DFT results

Within r²SCAN, hexagonal TaNbN₂ [P6₃mc] is found to have a net magnetic moment μ of 0.0 μB per atom.
Ag3VO4 [P-43n] was studied in r2SCAN+U, where its net magnetic moment μ equals 0.0 μB per atom.
α-BeH₂ [Ibam] was studied in HSE, where its net magnetic moment μ equals 0.0 μB per atom.
hexagonal LiAlC [P6₃mc] was studied in HSE06+D3, where its net magnetic moment μ equals 0.0 μB per atom.
Within r²SCAN, Sc4Ir7As6 [Im-3m] is found to have a net magnetic moment μ of 0.0 μB per atom.
Within r²SCAN, tetragonal LaAcTc₂O₁₀ [P-4m2] is found to have a net magnetic moment μ of 0.0 μB per atom.
Within HSE, monoclinic Be₂AlPN₄ [Pc] is found to have a net magnetic moment μ of 0.0 μB per atom.
monoclinic MoO(SO₄) [P2₁/m] was studied in r2SCAN+U, where its net magnetic moment μ equals 0.0 μB per atom.
Within r2SCAN+U, monoclinic Ag₃Cu₈AuO₆ [C2/m] is found to have a net magnetic moment μ of 0.0 μB per atom.
Sc3BN [R-3m] was studied in r²SCAN, where its net magnetic moment μ equals 0.0 μB per atom.
Within HSE, cubic SrCu₃O₄ [Pm-3n] is found to have a net magnetic moment μ of 0.0 μB per atom.
tetragonal FePtAl₂ [P4/mmm] was studied in r²SCAN, where its net magnetic moment μ equals 0.5 μB per atom.
monoclinic Fe₂W₃O₈ [Cc] was studied in r2SCAN+U, where its net magnetic moment μ equals 0.0 μB per atom.
Cu3GeTa2NbO11 [C2/c] was studied in r2SCAN+U, where its net magnetic moment μ equals 0.0 μB per atom.
trigonal Ba₂C₆N [P-3m1] was studied in r²SCAN, where its net magnetic moment μ equals 0.0 μB per atom.
Within r²SCAN, rhombohedral BiTeF [R-3m] is found to have a net magnetic moment μ of 0.0 μB per atom.